Computed values

With r2SCAN meta-GGA, we obtain for Pt5AlGe (P4/mmm, No. 123) a bulk modulus K of 222 GPa. With r2SCAN+rVV10 shifted to the HSE06 gap, we obtain for C8H10N2O7S (P-1, No. 2) a long-wavelength limit of the optical refractive index n_∞ of 1.70, an electronic dielectric constant of 2.90, a refractive index at 589 nm of 1.74, a long-wavelength Δn of 0.260, a refractive-index anisotropy at 589 nm of 0.300 and a ν_d of 24.